Formula & Symmetry & Case & Theory & Result \\
\hline
GeSiO4 & Cmmm & +1% uniaxial strain along [010] & optB88-vdW & ΔE vs. the undeformed cell 1.203 meV/atom; uniaxial tensile stress (negative in compression) 4.275 GPa \\
orthorhombic zinc metasilicate & Ibam, #72 & biaxial ε$_{∥}$ = -0.75%, (001) plane & DFT-PBE & ΔE vs. the undeformed cell 0.842 meV/atom; ⟨σ$_{∥}$⟩ (tension positive) -1.044 GPa \\